At the DFT (PBEsol) level, Ba1 Bi2 Sn1 (Cmcm) shows a calculated band-gap energy of 0.0 eV.
According to MACE-MPA-0 (machine-learned potential), Ag1 Nb1 Pd1 (I4mm) (remark: doubtful: the cell is unstable against strain in DFT) has a single-crystal elastic constant C11 of 157.1 GPa, a single-crystal elastic constant C12 of 187.0 GPa, a single-crystal elastic constant C13 of 128.4 GPa, a single-crystal elastic constant C33 of 277.8 GPa and a single-crystal elastic constant C44 of 82.70 GPa.
At the SCAN level, hcp Y shows a calculated band-gap energy of 0.0 eV. Measurements on it find a band gap of 0 eV (α, a metal, no gap).
According to PET-OMat-S (machine-learned potential), Ag1 F6 In1 V1 (F4̄3m) has a V/N of 18 Å³ per atom.
At the optB88-vdW level, Lu1 Sn2 Zn1 (P4/nmm) shows a calculated band-gap energy of 0.0 eV.
At the AM05 level, half-Heusler VCoGe shows a calculated min. direct gap of 1.230 eV.
According to v2-sregTM, Pd2 Ta3 (I4/mmm) has an average DOS within approximately ±0.2 eV of the Fermi level of 0.690 states/eV per atom.
At the revTPSS level, Hf3 N2 (R3̄c) shows an average DOS within approximately ±0.2 eV of the Fermi level of 0.377 states/eV per atom.
According to rev-vdW-DF2, S1 Sn1 (P2₁/m) (+2% biaxial strain in the (001) plane) has a conduction-band effective mass of 0.22 m₀. Measurements on unstrained S1 Sn1 (Pnma) find an electron mass of 0.45 m_e (density-of-states, approximate).
According to r2SCAN meta-GGA, Cd3ZnS3Te (Amm2) has a calculated density of 6.029 g/cm^3, an average nearest-neighbor distance of 2.634 Å, a unit-cell edge length a of 3.857 Å, a unit-cell edge length b of 11.33 Å, a unit cell dimension c of 7.900 Å and a mean distance between the zinc site and the 6 closest atoms of 2.756 Å.
According to PET-MAD-S 1.6 (machine-learned potential), Hg4SrAs2 (R-3m) has a single-crystal elastic constant C11 of 48.27 GPa, a single-crystal elastic constant C12 of 55.61 GPa, a single-crystal elastic constant C13 of 30.92 GPa, a single-crystal elastic constant C33 of 59.45 GPa and a single-crystal elastic constant C44 of 6.26 GPa.
According to r2SCAN meta-GGA, Au1 Ba2 F1 O2 (R3̄m) has a V/N of 22 Å³ per atom.
According to HSE06+D3(BJ), C4H6Cl10Si4 (P-1) (at 4 GPa) has a conduction-band effective mass of 1.25 m₀.
According to DFT-LDA, Sr2CuWO6 (I4/m) has an average DOS within approximately ±0.2 eV of the Fermi level of 0.308 states/eV per atom.
According to rev-vdW-DF2, Nd1 Te3 (Cmcm) has an E_f of -1.0 eV per atom.
At the HSE06 hybrid DFT level, Al2GeS (I-42d) shows a calculated min. direct gap of 2.151 eV, a hole effective mass m_h* harmonically averaged over directions of 0.535 m₀ and a median optical transition energy of 4.759 eV.
According to HSE06 hybrid DFT, Ag1 Ga2 Na1 S4 (I4̄2m) has a V/N of 22 Å³ per atom.
At the r2SCAN meta-GGA level, Hf1 O3 Pb1 (P4mm) shows a unit-cell edge length a of 4.111 Å, a unit cell dimension c of 4.183 Å, a calculated density of 10.19 g/cm^3, an average nearest-neighbor distance of 2.138 Å and a d_min(Pb–any atom) of 2.581 Å.
At the r²SCAN+SOC level, Mo1 Nb1 Te6 W1 (P3m1) (remark: doubtful: it includes the strain energy of another functional's geometry) shows an E_f of -0.3 eV per atom.
At the LAK level, Ge2 Ni1 Pd1 Pt2 (P3m1) (at 1.5 GPa) shows an average DOS within approximately ±0.2 eV of the Fermi level of 0.354 states/eV per atom.
At the DD-PBE0 level, Ag1 Au1 Li1 Ta1 Te4 (P222) shows a calculated min. direct gap of 1.837 eV.
According to DFT (PBEsol), Mn1 Pd2 Pt1 (P4/mmm) (remark: without LO-TO splitting) has an ω_max(Γ) of 229 cm^-1.
According to DFT-LDA, Fe1 Mn1 Ni5 Pt1 (Amm2) (+3% uniaxial strain along [100]) has a calculated band-gap energy of 0.0 eV.
At the HSE06 hybrid DFT level, Co3 Fe1 Mn1 Ni3 (Cccm) (+2% biaxial strain in the (001) plane, other dimensions held) shows an average DOS within approximately ±0.4 eV of the Fermi level of 0.267 states/eV per atom, a DOS spin polarization near E_F of -17.39 % and a highest spin moment of any atom of 3.905 μB.